Calculated properties

The band of the antisymmetric Si-O stretch of O bonded to two Al and Si (mixed with the rock of CH3 bonded to Si; one mode per cell) at the reacting site after the step O-H* + O-SiMe2(NMe2)* → (O)2SiMe2* + HNMe2 (earlier: SiMe2(NMe2)2 binds at O-H and loses NMe2 as HNMe2) on hydroxylated α-Al2O3(0001) (15.3 bridging OH/nm²) (1.4 nm² cell) was studied in r2SCAN+rVV10 (remark: the product may have lower forms), where its bond length averaged over the stretching bonds equals 1.663 angstrom, its longitudinal Cartesian force constant between the bonded atoms equals 20.5 eV/Å² and its participation of the named motion in the band equals 53 %.